When cubic V7Ge (space group Pm-3) is calculated with PET-OMat-S (machine-learned potential), the lowest zone-center optical phonon frequency (negative if imaginary) is 144.2 1/cm. We ran PET-MAD-S 1.6 (machine-learned potential) on rhombohedral ordered Sc0.5In0.5N (space group R-3m) and found that its lowest zone-center optical phonon frequency (negative if imaginary) is 156.3 1/cm. We ran MACE-MPA-0 (machine-learned potential) on orthorhombic PbTa2O6 (space group Pmma) and found that its lowest zone-center optical phonon frequency (negative if imaginary) is -47.47 1/cm. We ran MACE-MPA-0 (machine-learned potential) on rhombohedral Pb5Cd2Se2Te5 (space group R3m) and found that its lowest zone-center optical phonon frequency (negative if imaginary) is 16.46 1/cm. We ran MACE-MPA-0 (machine-learned potential) on orthorhombic RuCu3Al8 (space group C222) and found that its lowest zone-center optical phonon frequency (negative if imaginary) is 73.40 1/cm. When trigonal Al6NP4As (space group P3m1) is calculated with BEEF-vdW, the lowest zone-center optical phonon frequency (negative if imaginary) is 56.86 1/cm. When tetragonal HfVO4 (space group P4/nmm) is calculated with SevenNet-0 (machine-learned potential), the lowest zone-center optical phonon frequency (negative if imaginary) is -161.6 1/cm. When tetragonal Al3Cu4 (space group I4/mmm) is calculated with DFT (PBEsol), the lowest zone-center optical phonon frequency (negative if imaginary) is 121.5 1/cm. When TiMn2Ga5 (space group I4/mmm) is calculated with PET-OMat-S (machine-learned potential), the lowest zone-center optical phonon frequency (negative if imaginary) is 102.2 1/cm. We ran PET-MAD-S 1.6 (machine-learned potential) on trigonal BaSrAg2Sb2 (space group P-3m1) and found that its lowest zone-center optical phonon frequency (negative if imaginary) is 50.86 1/cm. When CoTaMo4 (space group Cmmm) is calculated with PET-OMat-S (machine-learned potential), the lowest zone-center optical phonon frequency (negative if imaginary) is 137.4 1/cm. When monoclinic Rh2BiAsS2 (space group P2_1) is calculated with DFT (PBEsol), the lowest zone-center optical phonon frequency (negative if imaginary) is 91.57 1/cm. We ran hybrid DFT (HSE06) on rhombohedral La2PtNi3 (space group R-3m) and found that its lowest zone-center optical phonon frequency (negative if imaginary) is 66.74 1/cm. We ran r²SCAN+D3(BJ) on triclinic tetrathiafulvalene (C6H4S4) (pressure: 1 GPa) and found that its lowest zone-center optical phonon frequency (negative if imaginary) is 29.17 1/cm. When FeCoNi (space group Pnma) is calculated with EAM (force field), the lowest zone-center optical phonon frequency (negative if imaginary) is 102.1 1/cm. We ran Stillinger-Weber (force field) on rhombohedral CdHgZn3Se5 (space group R3m) and found that its lowest zone-center optical phonon frequency (negative if imaginary) is 34.52 1/cm. We ran MACE-MPA-0 (machine-learned potential) on trigonal Pb3Sn3S4Se2 (space group P3m1) and found that its lowest zone-center optical phonon frequency (negative if imaginary) is 10.25 1/cm. When cubic MgAuSb (space group F-43m) (+2% biaxial strain in (001), no Poisson relaxation) is calculated with DFT (PBEsol), the lowest zone-center optical phonon frequency (negative if imaginary) is 111.6 1/cm. We ran GFN1-xTB (tight binding) on trigonal GaAl5P5As (space group P3m1) and found that its lowest zone-center optical phonon frequency (negative if imaginary) is 48.02 1/cm. We ran PET-OMat-S (machine-learned potential) on Ag2AuGa4 (space group C2/m) and found that its lowest zone-center optical phonon frequency (negative if imaginary) is 30.55 1/cm. When orthorhombic PdAu5Ni4 (space group Cmmm) is calculated with DFT (PBEsol), the lowest zone-center optical phonon frequency (negative if imaginary) is 63.97 1/cm. When tetragonal Ti2Mn2Co2AlGe (space group P-4m2) is calculated with PET-OMat-S (machine-learned potential), the lowest zone-center optical phonon frequency (negative if imaginary) is 171.6 1/cm. When monoclinic V3Hf2Ta3C8 (space group P2/m) is calculated with DFT (r2SCAN), the lowest zone-center optical phonon frequency (negative if imaginary) is 89.16 1/cm. We ran DFT (PBEsol) on monoclinic WNb10 (space group C2/m) and found that its lowest zone-center optical phonon frequency (negative if imaginary) is 39.64 1/cm.